DFT results

We ran transition-state theory on optB88-vdW//r2SCAN+rVV10 (no better than guessing on published processes) on the initial uptake of tricarbonyl(trimethylenemethane)ruthenium after the inhibitor butanal (100 Pa; a full layer wherever it stays) on bare Ru(0001) versus amorphous SiO2 with 4.1 OH per nm² (precursor at 10 Pa) (remark: r2SCAN+rVV10 missed its lab check on sticking probabilities; first steps on ideal surfaces, not a film's selectivity; one patch of a glass that a learned potential made; the reference surface relaxed to a lower form; the slab has a lower form; this approach missed its lab check on selectivity; uptake on Ru(0001) may be too high) and found that its log10(R_Ru(0001)/R_SiO$_{2}$) for uptake at 150 °C is -4.7.
We ran B2GP-PLYP-D3(BJ)//ωB97X-D3(BJ) on the gas-phase dissociative ionization e⁻ + TiCl(NMe2) → Ti(NMe2) + Cl⁺ + 2 e⁻ (remark: not checked against measurements; a ground state's spin is unsure) and found that its 0 K thermochemical threshold energy is 18.06 eV.
When Zintl phase sodium thallide (at the r2SCAN equilibrium geometry) is calculated with r2SCAN + Boltzmann transport with a constant mean free path (remark: not checked against measurements; the lattice has imaginary phonons at 295 K in one or more functionals), the transverse Lorentz-force magnetoresistance Δρ/ρ (mean over three axes, B × MFP = 100 T nm) is 3.3 %, the transverse Lorentz-force magnetoresistance Δρ/ρ (mean over three axes, B × MFP = 1000 T nm) is 91 %, the ordinary (orbital) longitudinal magnetoresistance averaged over three axes at a field–mean-free-path product of 100 T nm is 2.3 % and the ordinary (orbital) longitudinal magnetoresistance averaged over three axes at a field–mean-free-path product of 1000 T nm is 40 %.
We ran ωB97M-V/C-PCM//B3LYP-D4 with no outer waters on the ligand exchange [Sn(OH)$_{4}$(H$_{2}$O)$_{2}$] + C$_{2}$H$_{5}$NO$_{2}$ → [Sn(C$_{2}$H$_{4}$NO$_{2}$)(OH)$_{3}$(H$_{2}$O)] + 2 H$_{2}$O in water (ligand, in any protonation state: glycinate) (remark: not checked against measurements, and ωB97M-V/SMD's mean absolute error on binding constants is 8.1 log units) and found that its common logarithm of the reaction equilibrium constant at 25 °C is 10.9.
When a single bromine solute atom on a substitutional site 2.2 Å below the (110) surface of tungsten is calculated with r2SCAN+rVV10 on rescaled rev-vdW-DF2 geometries (remark: the same calculation in rev-vdW-DF2 missed its lab check on pure metals), the substitutional formation energy E$_{f}$ (μ_Br from gaseous HBr minus 1/2 H$_{2}$, μ_W from bulk solid W) is 5.43 eV and the E$_{seg}$ (vs. equivalent site 4.4 Å deep, negative when this site is preferred) is -0.04 eV.
We ran HSE06-D3//r2SCAN+rVV10 on O$_{3}$ adsorbed on OH-terminated amorphous InGaZnO$_{4}$ (6.9 OH nm⁻²) (molecularly adsorbed at 0.86 per nm²) (remark: not checked against measurements; one small patch, and a learned potential made the glass; the surface is metastable, as it has a lower form; a bond of the surface opens) and found that its binding energy to the surface (negative if bound) is -0.69 eV.
When Sc/Ta co-substituted anatase TiO$_{2}$ with 4 Sc and 4 Ta on the Ti sublattice per 8 f.u. (stress-free P2/c cell, most stable atomic arrangement found, axes from the ideal anatase unit cell (a ≤ b)) is calculated with PBEsol on r2SCAN+rVV10 geometries (remark: this method missed its lab check), the ion-clamped dielectric constant in the a direction is 4.61, the bb component of the electronic dielectric tensor is 4.61 and the ε$_{∞}$ along c is 4.48.
We ran HSE06 on YCoGe$_{2}$ (Cmcm, no. 63) (DFT-r2SCAN optimised structure, c$_{0}$ < a$_{0}$ < b$_{0}$) and found that its average Fermi velocity is 7.57 ×10⁵ m/s.